Calculated properties

rev-vdW-DF2 gives the reaction Rh(EtCp)(CO)2* + O* → Rh(EtCp)(CO)* + CO2* on Rh(111) precovered with 7.6 O per nm² (lateral cell area: 1.57 nm²) (remark: the layer has a lower arrangement that the search missed; the layer rearranges into a higher form than its reference, and a lower one may exist; the search may have missed a lower arrangement of the layer) a rhodium-carbon distance in the activated complex (bond being broken) of 2.15 Å, a forming C-O bond distance at the TS of 1.86 Å, a magnitude of the imaginary vibrational wavenumber at the saddle point, slab kept rigid of 345 cm⁻¹, a net atomic Bader charges summed over the adsorbate in the transition state of -0.30 e and a ZPVE correction to the forward barrier height of -0.04 eV.
rev-vdW-DF2 gives bond scission in HCOOH* to give HCO* and OH* on Ir(111) with a pre-existing CO adlayer of density 3.9 nm⁻² (lateral cell area: 1.03 nm²) (remark: not checked against measurements) an energy change of the surface reaction, each species adsorbed on its own of 0.30 eV.
LAK on r2SCAN geometries predicts that ZnSe (space group F-43m) doped with Al to 1.4×10²¹ cm⁻³ (6.25% substitution of Zn) (periodic neutral impurities, r2SCAN lattice of the undoped host, spin-orbit coupling neglected) (remark: the same calculation in HSE06 missed its lab check; the sampled k-points may miss some valleys) has an E_F − E_V of 3.547 eV, an upward shift of the absorption onset energy of 1.371 eV, an electron effective mass from the plasma frequency of 0.417 mₑ and an intraband plasma frequency of 2.13 eV.
HSE gives the vacancy–gallium complex (Vac_O–Ga_Zr) in m-zirconium dioxide (charge -2, spin 1/2, on the O site with 3 Zr at a mean 2.09 Å, about C1 symmetry, nucleus: Zr with 6 O at 2.11 to 2.26 Å, with the most spin) (remark: hardly checked against measurements for such a metal; much of the isotropic part may be the PAW potential's error; the isotropic part is numerically unsure by about 3 MHz; the orbital term is left out, and may be large; the isotropic part lacks core polarization) a zirconium-91 principal hyperfine coupling (smallest in magnitude) of 44.5 MHz, a ⁹¹Zr hyperfine interaction tensor eigenvalue of second-largest magnitude of 68.3 MHz and a largest-magnitude principal value of the ⁹¹Zr hyperfine tensor of 94.6 MHz.
r2SCAN+rVV10 gives one Zn atom adsorbed on the (111) face of TiN terminated by NH in place of every atom of the next N plane (remark: an idealized termination) a d(ad–H), shortest, most stable site of 2.59 Å, a h_ad at the global-minimum site (zero at the clean surface's outermost atom) of 1.86 Å, a Bader partial charge at the energetically preferred site of 0.03 e and an unsigned Hirshfeld spin moment of the adatom in its ground-state adsorption site of 0.00 μ_B.
HSE predicts that a lutetium atom occupying a hafnium lattice site (Lu_Hf) in monoclinic hafnia (space group No. 14) (charge 0, spin 1/2, about C1 symmetry, nucleus: O with 3 Hf at 2.04 to 2.16 Å, 2.71 Å from the atom with the most spin) (remark: a lower, rearranged state exists) has a ¹⁷O A-tensor eigenvalue of smallest magnitude of 0.79 MHz, a ¹⁷O principal hyperfine coupling constant (middle by magnitude) of 1.27 MHz, a largest-magnitude principal value of the ¹⁷O hyperfine tensor of -35.9 MHz and a core-polarisation term of the isotropic ¹⁷O HFCC of 10.4 MHz.
r²SCAN predicts that a regular Ge-Ge bond near the interface of GeO2 on Ge(001) (model 2) (0.0 Å into the Ge from interface 1, total charge 0, reaction: Ge-Ge + H2 → Ge-H + H-Ge) (remark: one path at one site in one model; only H's modes are counted; not checked against measurements) has a change in forward barrier height due to zero-point energy, for hydrogen of -0.047 eV, a ZPE correction to the forward barrier (D) of -0.033 eV, a ΔE_ZPE,rev (H) of -0.072 eV, a ZPE(transition state) − ZPE(final state) for deuterium of -0.051 eV, a zero-point energy correction to the reaction energy, with hydrogen of 0.025 eV and a reaction-energy shift from zero-point motion for ²H of 0.018 eV.
GGA-PBEsol gives the band of the symmetric C-H stretch of CH2 bonded to C and Zn (one mode per cell) at the reacting site after the step O-SiMe3* + ZnEt2 → O-ZnEt* + SiMe3Et (earlier: SiMe3(NMe2) binds at O-H and loses NMe2 as HNMe2) on hydroxylated α-Al₂O₃(0001) slab bearing 15.3 bridging OH per square nanometer of surface (A_cell = 1.4 nm²) (remark: such values missed their lab check in r2SCAN+rVV10; another conformer than in r2SCAN+rVV10; the product may have lower forms) a ν̃_harm of 2943 cm⁻¹.